With PBEsol, we obtain for ordered Cd0.8Zn0.2S0.8Te0.2 (No. 44) a bulk modulus of 59 GPa.
Calculations on Fe2Co7Al3 (No. 71) with PBEsol yield a bulk modulus of 206 GPa.
Calculations on ScSbS3 (No. 11) with rVV10 yield a bulk modulus of 38 GPa.
With PBEsol, we obtain for AgSnCl3 (No. 148) a bulk modulus of 30 GPa.